Simulation summary

Q: What does r2SCAN give for Sc2CoIr3Si4 (P-4m2)?
A: The minimum cobalt–silicon bond distance d_min is 2.34 Å, the minimum iridium–silicon bond distance d_min is 2.34 Å and the minimum scandium–silicon bond distance d_min is 2.98 Å.

Task: estimate the r2SCAN result for Sc2Zn6Si3 (No. 189).
Answer: average volume per atom 16.2 Å³ per atom

Task: estimate the r2SCAN result for K2AgF3 (Immm).
Answer: b-axis hole effective mass 1.0 m_e and mh* along a 9.9 m_e

Q: What does r2SCAN give for PdCu4Zn (No. 12)?
A: The electric field gradient Vzz at Pd is 1.86 ×10²¹ V/m², the asymmetry parameter η of the Pd EFG tensor is 0.23, the magnitude of CQ(Pd) is 29.7 MHz, the position of the highest-frequency peak in the palladium NQR spectrum is 8.82 MHz, the electric field gradient Vzz at Zn is -2.36 ×10²¹ V/m² and the asymmetry parameter η of the Zn EFG tensor is 0.43.

Task: estimate the r2SCAN result for Bi2MgRuO6 (No. 14).
Answer: electron occupation of the 6s subshell per bismuth atom 1.8, barycentre of the filled part of the Bi 6s band referenced to the valence band edge Ev -9.34 eV, electron occupation of the 6p subshell per bismuth atom 1.3, barycentre of the filled part of the Bi 6p band referenced to the valence band edge Ev -4.79 eV, electron occupation of the 4d subshell per ruthenium atom 5.9 and barycentre of the filled part of the Ru 4d band referenced to the valence band edge Ev -3.41 eV

Q: What does r²SCAN+rVV10 give for AgPS3 (No. 136)?
A: The electron occupation of the 4d subshell per silver atom is 9.8, the barycentre of the filled part of the Ag 4d band referenced to the valence band edge Ev is -3.21 eV, the electron occupation of the 3p subshell per phosphorus atom is 2.8, the electron occupation of the 3p subshell per sulfur atom is 4.5 and the barycentre of the filled part of the S 3p band referenced to the valence band edge Ev is -3.21 eV.

Q: What does r²SCAN+rVV10 give for C10H24N2NiO6 (C2)?
A: The absolute difference between majority- and minority-spin VBM energies is 0.39 eV and the opposite-spin CBM relative to the overall CBM is 0.75 eV.

Task: estimate the r2SCAN result for LiAc2PdO6 (No. 14).
Answer: minimum palladium–oxygen bond distance d_min 1.97 Å, minimum lithium–oxygen bond distance d_min 2.04 Å and minimum actinium–oxygen bond distance d_min 2.56 Å